Calculated properties

V2MoMnB4 [Pmm2]
functional: r2SCAN
mean Bader charge on vanadium atoms: 1.18 e
mean Bader charge on molybdenum atoms: 0.61 e
mean Bader charge on manganese atoms: 0.65 e
mean Bader charge on boron atoms: -0.90 e